{"compound": "TaNi6Cu5", "space_group": "#10", "system": "(001) slab, 18.4 Å slab", "method": "r2SCAN meta-GGA", "surface energy [J/m²]": 1.8}